Simulation summary

CaCu4SbAs (Cmmm), at 6 GPa
functional: r²SCAN
maximum distance from Cu to its first-shell neighbors: 2.816 Å
volume strain εV: -5.703 %

PbPr2Sc2O7 (I4/mmm), 6 GPa
functional: GGA-PBEsol
cell parameter a: 3.954 Å
cell length c: 20.32 Å
ρ: 7.224 g/cm^3
mean NN distance: 2.117 Å
shortest Pb–neighbor distance in the first coordination shell: 2.796 Å
maximum distance from Pb to its first-shell neighbors: 3.021 Å

Li2MnSiSe4 (I-42m)
functional: PBEsol+SOC
remark: doubtful
hole effective mass mh* harmonically averaged over directions: 0.572 m_e

Tl2BaPb2Te4 (C2/m)
functional: AM05
effective mass of electrons: 0.28 m_e

C10H12N2O8S2 (P-1), under biaxial strain of +2% in the (001) plane, other dimensions fixed
functional: r²SCANh
calculated Eg^dir: 4.689 eV

C10H7P3 (P-1)
functional: LDA
remark: doubtful
hole effective mass mh* harmonically averaged over directions: 2.829 m_e

half-Heusler YNiBi (F-43m), under biaxial strain of +1% in the (001) plane
functional: GGA-PBEsol
remark: doubtful: the gap is so narrow that the bands may be crossed or inverted
calculated band-gap energy: 0.14 eV

InGaO3 (P61)
functional: HSE06
cell parameter a: 6.039 Å
cell length c: 15.21 Å
ρ: 4.823 g/cm^3
mean NN distance: 1.881 Å
shortest O–neighbor distance in the first coordination shell: 1.819 Å
maximum distance from O to its first-shell neighbors: 1.895 Å